First-principles data

Calculations on Pca2₁ Hf0.75Zr0.25O2 with 3.12% Ti on the cation sites (no applied stress, random alloy modelled by one Hf23Zr8TiO64 SQS, single-domain, axis convention: 1 the longest axis, 3 parallel to P on the fluorite-referenced branch) with DFT (r2SCAN) (remark: not checked against measurements) yield an elastic stiffness coefficient c44 (Voigt notation) of 92 GPa, an elastic stiffness coefficient c55 (Voigt notation) of 85 GPa and an elastic stiffness coefficient c66 (Voigt notation) of 130 GPa.

With DFT (LDA), we obtain for ZrO2:(La,H) in the polar Pca2₁ phase, 3.12% cation-site La and 1.56% anion-site H (no applied stress, random alloy modelled by one Zr31LaO63H SQS, single-domain, axis convention: 1 the longest axis, 3 parallel to P on the fluorite-referenced branch) (remark: not checked against measurements) an elastic stiffness coefficient c44 (Voigt notation) of 86 GPa, an elastic stiffness coefficient c55 (Voigt notation) of 89 GPa and an elastic stiffness coefficient c66 (Voigt notation) of 124 GPa.

Calculations on polar orthorhombic (Pca21) HfO2 with Mg on 3.12% of the cation sites, compensating vacancies on 1.56% of the O sites and uncompensated vacancies on 3.12% of the O sites (stress-free, one quasi-random Hf31MgO61 cell, single domain, axis 1 the long one and 3 along the polarization as counted from fluorite) with DFT (PBEsol) (remark: not checked against measurements) yield an elastic stiffness coefficient c44 (Voigt notation) of 83 GPa, an elastic stiffness coefficient c55 (Voigt notation) of 81 GPa and an elastic stiffness coefficient c66 (Voigt notation) of 119 GPa.

With r2SCAN+rVV10, we obtain for ZrO2 (polar orthorhombic Pca2₁) doped with Eu on 12.5% of the cation sublattice and charge-balanced by vacancies on 3.12% of O sites (no applied stress, random alloy modelled by one Zr28Eu4O62 SQS, single-domain, axis convention: 1 the longest axis, 3 parallel to P on the fluorite-referenced branch) (remark: not checked against measurements; a more distorted form of the stress-free polar phase is lower) an elastic stiffness coefficient c44 (Voigt notation) of 68 GPa, an elastic stiffness coefficient c55 (Voigt notation) of 65 GPa and an elastic stiffness coefficient c66 (Voigt notation) of 96 GPa.

Calculations on Sr,Nb-codoped polar orthorhombic Hf0.5Zr0.5O2 (Pca2₁) with 6.25% Sr and 12.5% Nb on the cation sites (no applied stress, random alloy modelled by one Hf13Zr13Nb4Sr2O64 SQS, single-domain, axis convention: 1 the longest axis, 3 parallel to P on the fluorite-referenced branch) with hybrid DFT (HSE06) (remark: not checked against measurements) yield an elastic stiffness coefficient c44 (Voigt notation) of 78 GPa, an elastic stiffness coefficient c55 (Voigt notation) of 59 GPa and an elastic stiffness coefficient c66 (Voigt notation) of 98 GPa.